| crystal | case | method | remark | result |
|---|---|---|---|---|
| SiO2 on the polar faces of GaN | O atom (bonded to 2 Si at 1.56 to 1.66 Å with an angle of 168°; 2.4 Å from the defect's centre; 3.2 Å into the amorphous SiO2 from the interface at the Ga face (0001) of GaN) at an O vacancy (charge +2; 2.5 Å into the amorphous SiO2 from the interface at the Ga face (0001) of GaN) in a stack | r2SCAN ΔSCF on HSE06 geometries | atoms' shifts narrowly missed their lab check; one small model of the interface; a bond of the stack has broken; this charge may be bound only by the small cell | O 1s core-electron binding energy shift (ΔCEBE), zeroed at the interior average of the amorphous SiO2 film without the defect 2.07 eV |
| HfO2 on In3GaZn2O8 (both amorphous) | O atom (bonded to 1 H at 0.96 Å, 1 Zn at 2.04 Å, 1 Hf at 2.16 Å and 1 In at 2.28 Å; bonded to the added H; 1.2 Å into the amorphous In3GaZn2O8 from the interface) at an O vacancy with added NH (charge +2; 0.4 Å into the amorphous In3GaZn2O8 from the interface) in a stack | HSE06 ΔSCF | atoms' shifts narrowly missed their lab check; one small model of the interface; includes a wider rearrangement of the stack; the passivant doesn't stay bonded at the defect; a lower structure may be missing | defect-induced shift in the O 1s binding energy of the same atom 2.38 eV |